Simulation summary

compound  space group  functional  result  experiment
PuPtP  P63/mmc  DFT-r2SCAN  mass density 13.16 g cm⁻³; energy above the lowest-energy combination of other phases -111 meV/atom; atomisation energy per atom 5.43 eV atom⁻¹; D(EF) 0.22 per eV per atom  -
KCu5V3O13  P-1  r2SCAN+U  mass density 4.50 g cm⁻³; energy above the lowest-energy combination of other phases 3 meV/atom  -
SmAgIn₂  P4/mmm, tetragonal  DFT-r2SCAN  mass density 8.48 g cm⁻³; energy above the lowest-energy combination of other phases 73 meV/atom; D(EF) 0.63 per eV per atom  -
TlCuThSe3  Cmcm  DFT-r2SCAN  mass density 7.33 g cm⁻³; energy above the lowest-energy combination of other phases -36 meV/atom; atomisation energy per atom 4.49 eV atom⁻¹  -
K₂S₂O₆  P321, trigonal  r2SCAN+rVV10  mass density 2.39 g cm⁻³; energy above the lowest-energy combination of other phases 38 meV/atom; atomisation energy per atom 4.32 eV atom⁻¹  density = 2.27 g/cm³ (hexagonal)
SrHg₂Se₂S  Cmc2₁, orthorhombic  r2SCAN+rVV10  mass density 7.10 g cm⁻³; energy above the lowest-energy combination of other phases 92 meV/atom; atomisation energy per atom 2.89 eV atom⁻¹  -
Y₂W₂C₃  C2/m, monoclinic  DFT-r2SCAN  mass density 9.34 g cm⁻³; energy above the lowest-energy combination of other phases -31 meV/atom; atomisation energy per atom 7.14 eV atom⁻¹; D(EF) 0.21 per eV per atom  -
HfPtAl  P-62m, hexagonal  DFT-r2SCAN  mass density 12.75 g cm⁻³; energy above the lowest-energy combination of other phases 9 meV/atom; atomisation energy per atom 6.32 eV atom⁻¹; D(EF) 0.65 per eV per atom  -
TlCu₄S₃  P4/mmm, tetragonal  DFT-r2SCAN  mass density 6.58 g cm⁻³; energy above the lowest-energy combination of other phases 6 meV/atom; atomisation energy per atom 3.62 eV atom⁻¹; D(EF) 0.45 per eV per atom  -
LiBa4Pb12  Im-3m  DFT-r2SCAN  mass density 9.07 g cm⁻³; energy above the lowest-energy combination of other phases 39 meV/atom; atomisation energy per atom 3.02 eV atom⁻¹; D(EF) 0.58 per eV per atom  -
HoMn₂Ge₂  I4/mmm, tetragonal  DFT-r2SCAN  mass density 7.80 g cm⁻³; energy above the lowest-energy combination of other phases -63 meV/atom; D(EF) 0.50 per eV per atom  -
CrTiVS₄  Cm, monoclinic  DFT-r2SCAN  mass density 3.88 g cm⁻³; energy above the lowest-energy combination of other phases 32 meV/atom; atomisation energy per atom 4.85 eV atom⁻¹  -
Sc₃Pd₅  Cmmm, orthorhombic  DFT-r2SCAN  mass density 8.26 g cm⁻³; energy above the lowest-energy combination of other phases 22 meV/atom; atomisation energy per atom 4.97 eV atom⁻¹; D(EF) 0.51 per eV per atom  -
KBiO₃  I4/mcm, tetragonal  DFT-r2SCAN  mass density 6.75 g cm⁻³; energy above the lowest-energy combination of other phases 66 meV/atom; atomisation energy per atom 3.55 eV atom⁻¹; D(EF) 0.21 per eV per atom  -
MgZn2Sb2  P-3m1  DFT-r2SCAN  mass density 5.65 g cm⁻³; energy above the lowest-energy combination of other phases 20 meV/atom; atomisation energy per atom 2.14 eV atom⁻¹; D(EF) 0.114 per eV per atom  -
1T-WS₂  -  vdW-DF3-opt2  mass density 7.72 g cm⁻³; energy above the lowest-energy combination of other phases 290 meV/atom; D(EF) 0.38 per eV per atom  WS2 (hexagonal, P63/mmc): density = 7.6 g/cm³ (298 K)
Sr₃GaN₃  P6₃/m, hexagonal  DFT-r2SCAN  mass density 4.64 g cm⁻³; energy above the lowest-energy combination of other phases -30 meV/atom; atomisation energy per atom 4.03 eV atom⁻¹  density = 4.616 g/cm³ (hexagonal, 235 K, calculated from X-ray cell)
LiIn  Fd-3m  DFT-r2SCAN  mass density 5.07 g cm⁻³; energy above the lowest-energy combination of other phases 12 meV/atom; atomisation energy per atom 2.35 eV atom⁻¹; D(EF) 0.16 per eV per atom  density = 5.158 g/cm³ (single crystal, 293 K)
Ti4WIr3  I4/mmm  DFT-r2SCAN  mass density 13.18 g cm⁻³; energy above the lowest-energy combination of other phases -7 meV/atom; atomisation energy per atom 6.81 eV atom⁻¹; D(EF) 0.49 per eV per atom  -
SrZn(OH)₄·H₂O  P-1, triclinic  r2SCAN+rVV10  mass density 3.15 g cm⁻³; energy above the lowest-energy combination of other phases 4 meV/atom; atomisation energy per atom 3.99 eV atom⁻¹  -
La₂BiTe  I4₁/amd, tetragonal  r2SCAN+rVV10  mass density 7.28 g cm⁻³; energy above the lowest-energy combination of other phases -5 meV/atom; atomisation energy per atom 4.98 eV atom⁻¹; D(EF) 0.47 per eV per atom  -
SmIrSb  Pnma  DFT-r2SCAN  mass density 11.72 g cm⁻³; energy above the lowest-energy combination of other phases -10 meV/atom; D(EF) 0.46 per eV per atom  -
CaMgGeO4  Pnma  r2SCAN+rVV10  mass density 3.77 g cm⁻³; energy above the lowest-energy combination of other phases 5 meV/atom; atomisation energy per atom 5.52 eV atom⁻¹  -
BiNiTe  P2₁3, cubic  r2SCAN+rVV10  mass density 9.86 g cm⁻³; energy above the lowest-energy combination of other phases 10 meV/atom; atomisation energy per atom 3.49 eV atom⁻¹; D(EF) 0.54 per eV per atom  -